Compound & Case & Method & Height gained by the ruthenium atom after 14.19 fs [angstrom] & Height gained by the ruthenium atom after 26.07 fs [angstrom] & Height gained by the ruthenium atom after 40.78 fs [angstrom] & Height gained by the ruthenium atom after 53.41 fs [angstrom] & Height gained by the ruthenium atom after 69.92 fs [angstrom] & Height gained by the ruthenium atom after 89.43 fs [angstrom] \\
\hline
bare Ru(10$\bar{1}$0) slab & recoil ejection of Ru from the surface, out-of-plane outward kick to Ru, recoil energy 8.884 eV, surface bonds 10 Ru-Ru, 0.68 Å below the highest atom, 0.92 nm² cell, T 0 K, one MD run & r²SCAN molecular dynamics & 0.57 & 1.02 & 1.56 & 2.01 & 2.54 & 3.07 \\